DFT results

Within DFT (r2SCAN), La4PdGe2 [#122] is found to have an imaginary dielectric function ε_2 (interband only) at 3 eV of 12 and an imaginary dielectric function ε_2 (interband only) at 5 eV of 7.4.